| compound | symmetry | system | theory | remark | energy released on relaxing charge state +1 from the equilibrium geometry of charge state 0 to its own [eV] | Huang–Rhys factor on the q = +1 potential energy surface, starting from the q = 0 structure | energy of the effective phonon mode at charge +1, 1D configuration coordinate for the +1/0 transition [meV] | energy released on relaxing charge state 0 from the equilibrium geometry of charge state +1 to its own [eV] | Huang–Rhys factor on the q = 0 potential energy surface, starting from the q = +1 structure | energy of the effective phonon mode at charge 0, 1D configuration coordinate for the +1/0 transition [meV] |
|---|---|---|---|---|---|---|---|---|---|---|
| cubic C | Fd-3m | Cl substitutional, net magnetization 2 μB (q = +1), 3 μB (q = 0) | DFT (r2SCAN) | the spin is unsure; such values missed their lab check | 0.62 | 9.9 | 63 | 0.78 | 12 | 65 |